DFT results

a free-standing (001) film of 6 cation layers cut from monoclinic (P21/c) Hf0.5Zr0.5O2, Hf and Zr in alternate planes, 2×1 cell, bare, doped with 2 Nd for Hf and 1 O vacancy per 53 Å² cell, dopants in the second cation layer at the face with the lower vacuum level before doping; r2SCAN+rVV10 (remark: not checked against measurements; the doped film is only metastable; includes a move of the O vacancy to the surface); mean Nd ECoN 6.7; average Nd–ligand distance in the first coordination shell 2.406 angstrom; average atoms-in-molecules (AIM) charge on neodymium 2.15 e; nearest-neighbor Nd–Nd distance 3.55 angstrom; shortest Nd–V_O distance 3.56 angstrom; change in bond vectors far from the dopant atoms (mean) 0.05 angstrom